Computed values

In6GaAlN8 in Cm, neutral N vacancy (site 3 of 8), 32-atom cell, from the pure elements; r²SCAN+D4; defect formation enthalpy ΔHf 3.3 eV
monoclinic copper hafnium sulfide (Cu2HfS3) in No. 11, (100) surface plane, t_film = 6.0 Å; r²SCAN+D3(BJ)-ATM; ionisation energy 5.0 eV
rhombohedral manganese iron tantalum oxide (Mn2FeTaO6) in No. 146, neutral Mn antisite on the Fe site (Mn_{Fe}), pure-element reservoirs, 40-atom supercell; MS-B86bl (remark: doubtful: it includes the strain energy of another functional's geometry); defect formation enthalpy ΔHf -0.9 eV
(0001) hexagonal La-Co-Bi compound La3Co3Bi surface in No. 176, t_film = 4.2 Å; r2SCAN; average nearest-neighbour interatomic distance 2.260 Å; slab thickness between the outermost nuclei 2.415 Å; closest atom–atom distance 2.061 Å
Sc4Rh2PtGa in R-3m, Sn substituting for Ga, 1 in 4; r2SCAN; substitution energy 0.4 eV
orthorhombic potassium copper sulfide (KCuS) in No. 62, I on the S site (I_{S}), 1 of 8 replaced; r²SCAN+D3(BJ)-ATM; substitution energy 1.9 eV
(100) tetragonal Mg2SnSiAs4 surface in No. 82, t_film = 6.0 Å; LDA; ionisation energy 5.1 eV
rhombohedral La-Y-Fe compound LaY2Fe9 in No. 166, neutral vacancy on the Y sublattice (V_{Y}), pure-element reservoirs, 36-atom supercell; HSE06 (remark: doubtful: it includes the strain energy of another functional's geometry); defect formation enthalpy ΔHf 1.6 eV
monoclinic HfS2Br2 in No. 12; HSE12; calculated Eg^dir 2.941 eV; harmonic average of the effective mass of holes over crystal directions 2.572 m_0
orthorhombic indium gallium aluminum arsenide (In2GaAl2As5) in No. 44, (010) surface plane, t_film = 8.3 Å; HISS+SOC; calculated Eg^dir 2.170 eV
monoclinic AsSe2 in No. 5, sheet, 1 ML; HSE06+D3; calculated Eg^dir 2.834 eV
(11-20) rhombohedral In5NP3As surface in No. 160, t_film = 4.1 Å; PBEsol; calculated energy band gap 1.6 eV
Zr3Pt2AuAl3 in P-62m, (10-10) surface, 17.7 Å film; r²SCAN+SOC; surface energy γ 2.1 J m⁻²
(110) tetragonal Mg-Pt-Al compound MgPt2Al surface in No. 123, t_film = 6.1 Å; PBEsol; calculated energy band gap 0.0 eV
cubic yttrium palladium boride (Y2Pd6B) in No. 225, Co on the Pd site (Co_{Pd}), 1 of 24 replaced; r2SCAN; electronic DOS in a window of about ±0.4 eV centered on the Fermi energy 0.390 states/eV per atom
monoclinic platinum vanadium sulfide (PtV2S6) in No. 12, sheet, number of layers: 2; r²SCAN+D3(BJ); electronic DOS in a window of about ±0.2 eV centered on the Fermi energy 0.178 states/eV per atom
(001) orthorhombic Cs2IrOCl5 surface in No. 63, t_film = 12.9 Å; HSE06; largest local magnetic moment (spin contribution) 0.878 μB
(11-20) rhombohedral Ir-Pt compound Ir3Pt surface in No. 166, t_film = 8.2 Å; r2SCAN; average nearest-neighbour interatomic distance 2.613 Å; slab thickness between the outermost nuclei 6.814 Å; closest atom–atom distance 2.571 Å
tetragonal Ta3Nb4CN6 in No. 107, O on the N site (O_{N}) (site 3 of 6), x_O = 16.7%; r2SCAN; lattice parameter a 3.069 Å; lattice parameter c 32.77 Å; average distance from the impurity site to the 6 nearest atoms 2.396 Å; relative change in mean atomic volume 2.077 %
Ti2AlC MAX phase in P63/mmc; r²SCAN+D3(BJ)-ATM; electronic DOS in a window of about ±0.4 eV centered on the Fermi energy 0.359 states/eV per atom
triclinic indium copper gallium oxide (InCuGa2O4) in No. 2, Br on the O site (Br_{O}) (site 2 of 4), 1 of 16 replaced; r²SCAN+rVV10 (remark: doubtful: it includes the strain energy of another functional's geometry); substitution energy 2.5 eV
rhombohedral GeSi12C in No. 160, Ga on the Ge site (Ga_{Ge}), 1 of 4 replaced; PET-MAD-S 1.6 (machine-learned potential); substitution energy 0.3 eV
trigonal indium gallium aluminum nitride (In5Ga2AlN8) in No. 156, Hg on the In site (Hg_{In}) (site 1 of 5), 1 of 20 replaced; HSE06 (remark: doubtful: a missing or small moment may come from starting with too little spin, or none); calculated energy gap between occupied and unoccupied states 0.000 eV
orthorhombic tin oxide (Sn3O4) in No. 55, (100) surface plane, t_film = 18.2 Å; SCAN+rVV10; electron affinity (EA) 4.3 eV
monoclinic Nb2Mo2S7Se in No. 6, neutral vacancy on the S sublattice (V_{S}) (site 6 of 7), supercell of 24 atoms; r²SCAN+D3(BJ); electronic DOS in a window of about ±0.4 eV centered on the Fermi energy 0.443 states/eV per atom
monoclinic Rh-Ni compound Rh3Ni7 in No. 12; PBEsol (remark: without LO-TO splitting); maximum zone-center phonon frequency (no LO-TO splitting) 274 cm⁻¹
hexagonal BaMnCO3F2 in No. 176, Sr on the Ba site (Sr_{Ba}), 1 of 6 replaced; PBEsol; M_tot per cell 30 μB; largest local magnetic moment (spin contribution) 4.192 μB
monoclinic Ge5Si9C2 in No. 6; r2SCAN; lattice parameter a 6.438 Å; lattice parameter b 3.719 Å; lattice parameter c 12.30 Å
(100) orthorhombic Zr-Al compound Zr2Al3 surface in No. 43, t_film = 4.8 Å; r2SCAN; average nearest-neighbour interatomic distance 2.704 Å; slab thickness between the outermost nuclei 3.540 Å; closest atom–atom distance 2.614 Å
MgCO3 in P321, neutral O vacancy (site 2 of 2), 45-atom cell, from the pure elements; HSE06 (remark: doubtful: it includes the strain energy of another functional's geometry); defect formation enthalpy ΔHf 5.1 eV
(010) orthorhombic Ca-La-Ir-Cu compound CaLaIrCu surface in No. 38, t_film = 10.1 Å; HSE06 (remark: doubtful: it includes the strain energy of another functional's geometry); surface energy γ 1.1 J m⁻²
tetragonal Sc-V-Al compound ScV4Al8 in No. 139, neutral Sc antisite on the vanadium site (Sc_{V}), pure-element reservoirs, 26-atom supercell; PET-OMat-S (machine-learned potential); defect formation enthalpy ΔHf 0.7 eV